Calculated properties

r2SCAN predicts that monoclinic Ba2PdPt2 (C2/c) has a shortest Pd–Pt bond length of 2.73 angstrom and a shortest Ba–Pt bond length of 3.13 angstrom.
r²SCAN+rVV10 predicts that monoclinic Rb2La2USe6 (C2/m) has a shortest U–Se bond length of 2.85 angstrom, a shortest La–Se bond length of 3.00 angstrom and a shortest Rb–Se bond length of 3.45 angstrom.
r²SCAN+U gives tetragonal RbCrF3 perovskite (I4/mcm) a shortest Cr–F bond length of 1.97 angstrom and a shortest Rb–F bond length of 2.98 angstrom.
r²SCAN+rVV10 gives rhombohedral SrCaAsCl (R3m) a shortest Ca–As bond length of 2.89 angstrom, a shortest Sr–As bond length of 3.03 angstrom and a shortest Sr–Cl bond length of 3.16 angstrom.